Computed values

compound	space group	case	theory	shortest B-Ni distance [Å]	shortest B-Si distance [Å]	distance of B from the nearest ideal Si site (a vacated one) [Å]	length of B's hop [Å]
NiSi	Pnma	migration of the boron interstitial, at the highest saddle for in-plane diffusion in (001), B coordinated by 2 Ni and 3 Si, host Si displaced off lattice sites	DFT-r2SCAN	1.87	1.90	0.71	3.34